Calculated properties

[SevenNet-0 (machine-learned potential)] RbPtO6I in P312: ΔH_f = -0.8 eV per atom
[SCAN] ScLaSi2 in Amm2: ΔH_f = -0.7 eV per atom
[r²SCAN+D3(BJ)] Sc3WO in Pm-3m: ΔH_f = -1.2 eV per atom
[SCAN+rVV10] Zr2TaNbGe2 in Immm: ΔH_f = -0.8 eV per atom
[DFT-PBEsol] TaPtGa in F-43m: ΔH_f = -0.6 eV per atom
[r²SCAN+D3(BJ)] AgAuCl4 in C2/c: ΔH_f = -0.6 eV per atom
[r²SCAN+rVV10] BaMg4Ga2Pb in P4/mmm: ΔH_f = -0.3 eV per atom
[DFT (LDA)] SbAs3O4F4 in P1: ΔH_f = -1.7 eV per atom